Calculated properties

α-quartz SiO2 (space group P3221), interstitial C, charge -2 / r2SCAN meta-GGA / O Bader charge (one atom, 0.7 Å from the defect center) -1.34 e / mean net Bader charge of 2 silicon atoms located 2.2 Å from the center of the defect (algebraically lower of 2 site types there) 3.07 e / Bader charge on a single Si atom at 2.2 Å from the defect centre, the higher of 2 distinct values there 3.24 e / O Bader charge (one atom, 2.7 Å from the defect center) -1.62 e / O Bader charge (mean of 2 atoms, 2.8 Å from defect centre) -1.62 e / O Bader charge (mean of 2 atoms, 3.0 Å from defect centre) -1.61 e